| Compound | Symmetry | Case | Functional | Cell volume per atom [Å³/atom] |
|---|---|---|---|---|
| Ag3Zn | Pm-3m | - | AM05 | 15.9 |
| MnBi (manganese bismuthide) | P6₃/mmc, hexagonal | -1.5% isotropic strain within the (11-20) plane | PET-OMat-S (machine-learned potential) | 22.8 |
| Li₂Sr₆SbAsO₁₂ | R-3, rhombohedral | +1.6% isotropic strain within the (11-20) plane | DFT-r2SCAN | 13.9 |
| MgZn4O5 | R3m | - | DFT-PBE | 12.4 |